First-principles data

Task: estimate the PBE+D3(BJ) result for β-NaS.
Answer: relative energy vs. the P$\bar{6}$2m polymorph -9.63 meV/atom

Q: What does WC give for TaN in P6$_3$/mmc (remark: doubtful: it includes the strain energy of another functional's geometry)?
A: The relative energy vs. the P$\bar{6}$2m polymorph is 224.6 meV/atom.

Q: What does AM05 give for NaO in P6$_3$/mmc?
A: The relative energy vs. the P$\bar{6}$2m polymorph is 625.4 meV/atom.

Q: What does revPBE give for orthorhombic BaI$_2$ (remark: doubtful: it includes the strain energy of another functional's geometry)?
A: The relative energy vs. the P$\bar{6}$2m polymorph is -7.07 meV/atom.

Q: What does rSCAN give for RbO in P63/mmc (remark: doubtful: it includes the strain energy of another functional's geometry)?
A: The relative energy vs. the P$\bar{6}$2m polymorph is 34.56 meV/atom.